DFT results

- beta-gallium(III) oxide, Hf<sub>Ga</sub>-Li<sub>Ga</sub> complex, charge +1, spin 1, on the Ga site with 4 O at a mean 1.84 Å and the Ga site with 6 O at a mean 2.00 Å, about C1 symmetry, nucleus: O with 3 Ga at 1.86 to 2.00 Å, 4.95 Å from the atom with the most spin: DFT-HSE06 principal ¹⁷O hyperfine value (smallest in size) -4.51 MHz, principal ¹⁷O hyperfine value (middle in size) -4.56 MHz, principal ¹⁷O hyperfine value (largest in size) -36.0 MHz, core-polarization part of the isotropic ¹⁷O hyperfine coupling 8.84 MHz
- ordered Ga<sub>0.25</sub>Al<sub>0.75</sub>P (P-43m), Zr<sub>Ga</sub> defect, ordered alloy: r2SCAN with HSE06 band edges + a polaron self-interaction correction (remark: less sure for a partly filled d or f shell; this method missed its lab check) transition level above valence band (+1/0) 1.63 eV, transition level below conduction band (+1/0) 0.68 eV
- non-crystalline In-Ga oxide of metal composition In:Ga = 1:1, O atom (bonded to 1 In and 2 Ga; 3.45 Å from the defect) at interstitial H (charge +1; as a hydroxyl; nearest metals Ga at 2.4 Å, Ga at 2.5 Å, In at 2.6 Å, In at 2.6 Å and In at 2.7 Å): LAK on r2SCAN geometries (remark: such values missed their lab check; a learned potential made the glass) quadrupole coupling C_Q of ¹⁷O 5.51 MHz
- polar Pca2_1 Hf<sub>0.5</sub>Zr<sub>0.5</sub>O<sub>2</sub>(001) slab between the (110) faces of two tungsten electrodes shorted together, 8 cation layers thick, ordered alloy, bcc W strained to match the film, abrupt single-domain model, polarization referenced to cubic fluorite, top interface with all outermost cations replaced by Y and 1/2 O removed per outermost cation, polarization pointing away from that interface: PBEsol on r2SCAN+rVV10 geometries (remark: not checked against measurements) out-of-plane electric field in the film (negative if it opposes the polarization) -3.1 MV/cm
- hydroxylated bixbyite Y2O3(111), with 3.1 bridging OH per nm², surface O atom (bonded to H and Y, and to Al of the adsorbate; 1.0 Å above the adsorbate-free surface's top heavy atom) beside the adsorbed product of the step O-H* + AlMe3 → O-AlMe2* + CH4, coverage 0.52 per nm²: r2SCAN ΔSCF on r2SCAN+rVV10 geometries (remark: its lab check passed, but had no case like this; the product may have lower forms) core-level O 1s binding energy (from the vacuum level of the adsorbate-free surface, calibrated to one measured line) 536.04 eV, core-level O 1s binding-energy shift (relative to the substrate's own line) 3.15 eV, initial-state part of the O 1s shift (relative to the substrate's own line) 1.43 eV, final-state (screening) part of the O 1s shift (relative to the substrate's own line) 1.72 eV
- m-hafnia, Y<sub>Hf</sub>-Cu<sub>i</sub> complex, charge +1, spin 1/2, about C1 symmetry, nucleus: Y with 7 O at 2.16 to 2.34 Å, part of the defect, 3.0 Å from the atom with the most spin: r2SCAN on HSE06 geometries (remark: hardly checked against measurements for such a metal; the isotropic part lacks core polarization) isotropic ⁸⁹Y hyperfine coupling a 1.34 MHz, axial ⁸⁹Y hyperfine coupling b (A∥ = a + 2b) 0.05 MHz
- β-Si<sub>3</sub>N<sub>4</sub>(0001) with surface Si-H and NH densities of 6.0 and 6.0 nm⁻², etch step (*N)2(*NH)SiH + HCl(g) → (*N)2(*NH)SiCl + H2(g) (HCl replacing H), periodic slab with a lateral area of 1.50 nm²: transition-state theory on r2SCAN+rVV10 (remark: this method missed its lab check on barriers) log10 of the rate of crossing the barrier in s⁻¹ (from the gas at 1 Torr, per free site, 25 °C) -16.8, log10 of the rate of crossing the barrier in s⁻¹ (from the gas at 1 Torr, per free site, 250 °C) -8.4, log10 of the rate of crossing the barrier in s⁻¹ (from the gas at 1 Torr, per free site, 600 °C) -3.8, log10 of the rate constant of crossing the barrier in s⁻¹ (from the adsorbed state, 25 °C) -12.4, log10 of the rate constant of crossing the barrier in s⁻¹ (from the adsorbed state, 250 °C) -1.8, log10 of the rate constant of crossing the barrier in s⁻¹ (from the adsorbed state, 600 °C) 3.9
- amorphous multicomponent oxide with In, Ga and Zn cations in a mole ratio of 1:3:6, Zn atom (with a share of the trapped electrons; neighbours O at 1.95, 2.06 and 2.10 Å; nearest metal Zn at 2.42 Å; 2.85 Å from the defect) at interstitial H (charge -1; as a hydroxyl; nearest metals Zn at 2.6 Å, Zn at 2.7 Å, Zn at 2.9 Å, Ga at 3.0 Å and In at 3.2 Å): LAK ΔSCF on r2SCAN geometries (remark: not checked against measurements; a learned potential made the glass; it may ionize in a larger cell; metals trap two of the electrons, and in HSE06 such forms are almost never as stable as charge +1; without the cell's charged background, about 0.2 eV higher per unit of positive charge) core-level Zn 2p binding-energy shift (relative to its element's mean in the defect-free film) -0.20 eV
- the third transition state in the aqueous cleavage of the Si-Si bond of SiH2F-SiH3 (a cluster model of silicon) by F⁻ with NH4⁺, 3 further explicit waters, etchant at 1 mol/L, its parts already together, associative path; at this point: 2 H transfers: ωB97M-V/SMD//B3LYP-D4 intrinsic atomic orbital charge on the central Si 1.45 e, intrinsic atomic orbital charge on the leaving Si -0.02 e
- Pca2_1 Hf<sub>0.5</sub>Zr<sub>0.5</sub>O<sub>2</sub> (101) slab in vacuum (8 cation layers), P ∥ c, alternating Hf/Zr planes, 3 HCl(ads)/37 Å² on each face: r2SCAN on r2SCAN+rVV10 geometries (remark: not checked against measurements; it may have no barrier to the lower form; sensitive to the arrangement of H; only metastable) vacuum level at the polarization's positive face minus that at its negative face -0.50 eV
- an extra Mg atom in amorphous TiB2, relaxed from the largest voids, mean over sites: RPBE on r2SCAN geometries (remark: the same calculation in r2SCAN missed its lab check; a learned potential made the glass; the glass settled further at some sites; other atoms move most in some hops; single hops understate the barrier to diffusion) barrier of the easiest single hop 3.86 eV
- amorphous multicomponent oxide with In, Ga and Zn cations in a mole ratio of 1:2:1, O atom (bonded to 1 In, 1 Ga and 2 Zn; 3.59 Å from the defect) at an O vacancy holding two H (charge +2; as one H on metal and a hydroxyl; the missing O was bonded to 1 In, 1 Ga and 1 Zn; nearest metals Zn at 1.9 Å, Ga at 2.1 Å, In at 2.9 Å, Ga at 3.3 Å and Ga at 3.3 Å): DFT-r2SCAN (remark: not checked against measurements; a learned potential made the glass; without the cell's charged background, about 0.2 eV higher per unit of positive charge; with the core hole its sign may differ) initial-state O 1s binding-energy shift (relative to its element's mean in the defect-free film) 0.07 eV, initial-state O 1s binding-energy shift (relative to the same atom without the defect) -0.02 eV
- CCCC(CF<sub>2</sub>)O adsorbed on Al/Cu-terminated θ-CuAl<sub>2</sub> (101) slab: RPBE//rev-vdW-DF2 (remark: the same calculation in rev-vdW-DF2 missed its lab check; the surface itself rearranges) formation energy (against CH4(g), H2O(g), HF(g) and H2(g)) 10.97 eV
- the reaction Pt(CH3)3(Cp)* + O* → Pt(cyclo[CCHCHCHCH])(CH3)3* + OH* on Pt(111): harmonic transition-state theory on r2SCAN+rVV10//rev-vdW-DF2 (remark: the same calculation in rev-vdW-DF2 missed its lab check on barriers; an adsorbate's ring lies on the surface, and has nearly left its metal; a pose with a barely broken bond is lower) log10 of the backward rate constant in s⁻¹ (300 °C, per site at unit coverages) -10.5
- h-BN (P63/mmc), N on B's site, at the measured lattice, charge +1, spin 1/2, about D3h symmetry, nucleus: B with 3 N at 1.44 to 1.46 Å, 4.35 Å from the atom with the most spin, mean of 3 alike: PBEsol on HSE06 geometries isotropic ¹¹B hyperfine coupling a -0.95 MHz, axial ¹¹B hyperfine coupling b (A∥ = a + 2b) 0.30 MHz, quadrupole coupling eQVzz/h of ¹¹B 3.42 MHz, net spin on the atom (in its Voronoi cell) 0.003 electrons
- (11-20)-oriented 4H-SiC with its surface capped by H atoms, reaction SiH4(g) + H* → SiH3* + H2(g) (exchange with a surface group; the molecule's Si atom gives one of its own H atoms to the leaving group, and takes the surface's) at a surface Si atom, periodic cell with a 1.07 nm² cross section: r2SCAN+rVV10 length of the new Si-Si bond in the product 2.36 Å, length of the new Si-H bond in the product 1.49 Å